## gaseous LaFCl2, name: dichlorofluorolanthanum
CCSD(T)//ωB97X-D3(BJ) results
remark: not checked against measurements
first adiabatic ionization energy: 10.06 eV
vertical EA: 1.18 eV
EA_ad: 1.25 eV
vertical electron detachment energy of the anion: 1.42 eV

## gaseous Zr(CH2Ph)Cl2, name: (benzyl)dichlorozirconium
ωB97M-V//ωB97X-D3(BJ) results
remark: not checked against measurements
adiabatic IE with rearrangement upon ionization: 5.86 eV

## gaseous CH3CHNNNHCH(CH3)2
ωB97M-V//ωB97X-D3(BJ) results
remark: not checked against measurements
first adiabatic ionization energy: 6.20 eV

## gaseous SF4CF3
ωB97M-V//ωB97X-D3(BJ) results
remark: not checked against measurements
adiabatic ionization potential (cation consists of loosely bound fragments): 6.55 eV